Simulation summary

Q: What does DFT-r2SCAN give for Mn4Co5Ni (space group P4/mmm)?
A: The lattice constant a is 2.849 Å and the c is 14.16 Å.

Task: estimate the r2SCAN+D3(BJ)-ATM result for a sheet of Ti2CF2.
Answer: near-Fermi-level density of states (DOS, window half-width ≈ 0.4 eV) 0.326 states/eV per atom

Task: estimate the optB88-vdW result for Bi substituting for Ni in H2NiC2N4 (space group Pnnm) (1 in 4).
Answer: cell spin magnetic moment 5 Bohr magnetons and maximum local spin moment 1.397 Bohr magnetons

Q: What does MACE-MPA-0 (machine-learned potential) give for a cadmium dopant on a gallium site (Cd_Ga) (site 1 of 3) in Ca2IrPd3Ga4 (space group C222) (on 1 of 12 sublattice sites)?
A: The ΔE_sub is 0.59 eV.